Y,Ce-codoped polar orthorhombic (Pca2_1) Hf0.5Zr0.5O2 with Y on 6.25% and Ce on 3.12% of the cation sites and compensating vacancies on 1.56% of the O sites, zero external stress, random alloy modelled by one Zr15Hf14Y2CeO63 SQS; r²SCAN+rVV10 (remark: not checked against measurements); average high-frequency dielectric constant ε_∞: 4.90
amorphous HfO2 with 6.7 OH per nm², butyltrihydroxysilane adsorbed, 1.19 nm² cell, gas at 10 Pa; transition-state theory on optB88-vdW//r²SCAN+rVV10 (remark: not checked against measurements; one patch of a glass that a learned potential made); base-10 logarithm of the equilibrium fractional coverage of the intact adsorbate at 250 °C, without reactions: 0.0